Crystal & Space group & System & Functional & Remark & Result \\
\hline
2H-WTe2 & P63/mmc & Ru substituting for W, 25% Ru & TASK & doubtful: the moment doesn't fit the electron count, so bands are partly filled on this k-mesh & total spin magnetic moment of the cell 1 Bohr magnetons; maximum atom-resolved spin moment 0.789 Bohr magnetons \\
Cs$_2$SrMnBr$_6$ & P$\bar{3}$m1, #164 & neutral $\mathrm{Sr_{i}}$ defect, pure-element reservoirs, 30-atom supercell & HSE06 hybrid DFT & doubtful: it includes the strain energy of another functional's geometry & formation enthalpy 1.99 eV \\
beta-beryllium oxide & - & $\mathrm{Se_{Be}}$ defect, substituted fraction x = 1/16 & DFT-LDA & doubtful: it includes the strain energy of another functional's geometry & energy of substitution 9.88 eV \\
Ga3Al3N4P2 & P3m1 & As substituting for N (site 3 of 4), 1 in 12 & optPBE-vdW & - & electronic DOS in a window of about ±0.4 eV centered on the Fermi energy 0.043 states/eV per atom \\